{"compound": "Na₂SrPbCl₆", "space_group": "R3", "method": "HSE06+BSE", "binding energy of the lowest direct exciton [eV]": 1.059, "energy of the lowest bright exciton [eV]": 4.324, "refractive index at 589 nm with excitons": 1.962}
{"compound": "LaYSbO₂", "space_group": "I4mm", "method": "r2SCAN meta-GGA", "volume [Å³ per atom]": 21.3}